Calculated properties

vdW-DF2 predicts that Y$_{4}$N$_{3}$ in I4/mmm, tetragonal has an energy of formation of -1.54 eV/atom.
r²SCAN+rVV10 gives Sc2MoGa5 in I4mm an energy of formation of -0.45 eV/atom.
r²SCAN+SOC gives TaHfInC in P$\bar{6}$m2, hexagonal an energy of formation of -0.68 eV/atom.
DFT-LDA predicts that Mg$_{2}$Sc$_{2}$Cu in I4/mmm, tetragonal (remark: doubtful: it includes the strain energy of another functional's geometry) has an energy of formation of -0.11 eV/atom.
r2SCAN meta-GGA predicts that Sc$_{3}$PtRh$_{2}$Ga$_{3}$ in P$\bar{6}$2m, hexagonal has an energy of formation of -0.99 eV/atom.
PET-OMat-S (machine-learned potential) predicts that V$_{4}$Fe$_{3}$W in Im$\bar{3}$m, cubic has an energy of formation of -0.09 eV/atom.
DFT (PBEsol) predicts that La$_{2}$AgCu$_{3}$ in Pmm2, orthorhombic has an energy of formation of -0.18 eV/atom.
GAM gives Be$_{2}$CdZnSe$_{4}$ in P3m1, trigonal an energy of formation of -0.27 eV/atom.
r2SCAN meta-GGA gives In5P4As in I-4m2 an energy of formation of -0.38 eV/atom.
MACE-MPA-0 (machine-learned potential) gives Hf$_{3}$Ru$_{2}$Au in P4/mmm, tetragonal an energy of formation of -0.66 eV/atom.
r²SCAN+SOC gives InGa2P3 in P63mc an energy of formation of -0.43 eV/atom.
DFT (PBEsol) predicts that LuGe$_{2}$TaO$_{8}$ in I$\bar{4}$, tetragonal has an energy of formation of -2.48 eV/atom.
DFT (PBEsol) gives K$_{4}$ZnNiSe$_{4}$ in C2/m, monoclinic an energy of formation of -0.82 eV/atom.
DFT (PBEsol) gives BaSr$_{3}$Ge$_{2}$Se$_{8}$ in Pm, monoclinic an energy of formation of -1.30 eV/atom.
DFT-LDA gives TiRuAl$_{2}$ in F$\bar{4}$3m, cubic (remark: doubtful: it includes the strain energy of another functional's geometry) an energy of formation of -0.60 eV/atom.
HSE06 hybrid DFT predicts that BaMg$_{2}$AgAu in I4mm, tetragonal has an energy of formation of -0.40 eV/atom.
DFT (PBEsol) predicts that NaKF$_{2}$ in R$\bar{3}$m, rhombohedral has an energy of formation of -2.68 eV/atom.
optB86b-vdW gives NbPd$_{3}$Zn$_{2}$ in P4/mmm, tetragonal (remark: doubtful: it includes the strain energy of another functional's geometry) an energy of formation of -0.49 eV/atom.
MACE-MPA-0 (machine-learned potential) gives PdCuPO in P4/nmm, tetragonal an energy of formation of -0.36 eV/atom.
r2SCAN meta-GGA predicts that Ba$_{3}$Mn$_{2}$O$_{5}$ in Immm, orthorhombic (remark: not the ground state) has an energy of formation of -2.48 eV/atom.
MACE-MPA-0 (machine-learned potential) predicts that Ba2ZrTiN4 in P4mm has an energy of formation of -1.30 eV/atom.
r²SCAN-L gives Cd$_{4}$Pd$_{2}$GaAl in P$\bar{6}$m2, hexagonal (remark: doubtful: it includes the strain energy of another functional's geometry) an energy of formation of -0.30 eV/atom.
rev-vdW-DF2 predicts that LuScCF$_{2}$ in C2/m, monoclinic (remark: doubtful: it includes the strain energy of another functional's geometry) has an energy of formation of -2.51 eV/atom.
MACE-MPA-0 (machine-learned potential) predicts that LaYMn$_{2}$Co$_{2}$Sb$_{4}$ in C222, orthorhombic (remark: doubtful: it relaxed to a cell whose proportions differ from the given one's by over 8%) has an energy of formation of -0.39 eV/atom.
SevenNet-l3i5 (machine-learned potential) gives Sr$_{2}$PtO$_{4}$ in Cmmm, orthorhombic an energy of formation of -1.86 eV/atom.
vdW-DF-cx predicts that NbIrGe in P$\bar{6}$m2, hexagonal has an energy of formation of -0.57 eV/atom.
DFT (PBEsol) predicts that Hf3ZrC in Pm-3m has an energy of formation of -0.28 eV/atom.
Measurements on LaN (Fm-3m) find a formation enthalpy of -1.56 eV/atom (298 K). r2SCAN meta-GGA predicts that LaN in P63/mmc has an energy of formation of -1.34 eV/atom.
HSE06 hybrid DFT gives Hf$_{2}$N$_{2}$Se in Immm, orthorhombic an energy of formation of -1.84 eV/atom.
HSE06 hybrid DFT predicts that Hg$_{4}$C$_{4}$PN$_{7}$ in P1, triclinic (remark: doubtful: it includes the strain energy of another functional's geometry) has an energy of formation of 0.46 eV/atom.
HSE06+D3(BJ) gives InAlSe$_{2}$Te in Cm, monoclinic an energy of formation of -0.61 eV/atom.
r2SCAN meta-GGA gives Pb4Zn2SnTe7 in R3m an energy of formation of -0.37 eV/atom.